| formula | space group | case | method | remark | result | experimental value |
|---|---|---|---|---|---|---|
| antifluorite K2ReBr6 | Fm-3m | -1.2% biaxial strain in the (001) plane | r2SCAN | not the ground state | largest atomic spin magnetic moment 2.514 μ_B; total energy per atom referenced to zero strain 0.786 meV atom⁻¹; mean biaxial stress (tension positive) -0.302 GPa | - |
| InFeO2 | Fddd | - | PBE+U | - | largest atomic spin magnetic moment 3.700 μ_B | - |
| BaMnAsBi | I4/mmm, no. 139 | - | r2SCAN | - | largest atomic spin magnetic moment 4.045 μ_B | - |
| Ca2FeNiO5 | Ima2 | - | r2SCAN | - | largest atomic spin magnetic moment 3.960 μ_B | - |
| pyrophanite (MnTiO3) | - | in the ZnTiO3 lattice | mBJ | - | largest atomic spin magnetic moment 4.446 μ_B | unstrained MnTiO3 (R-3): ordered moment = 4.6 μB (for Mn, neutron diffraction) |
| potassium manganese cobalt fluoride (K2MnCoF6) | P4/mmm, no. 123 | - | HSE06 | not the ground state | largest atomic spin magnetic moment 4.190 μ_B | - |
| vanadium rhodium arsenide (VRhAs) | Pnma, no. 62 | - | PBE | - | largest atomic spin magnetic moment 1.520 μ_B | - |
| WVSe2Te2 | P-6m2, no. 187 | FM state | LDA+U | - | largest atomic spin magnetic moment 1.373 μ_B | - |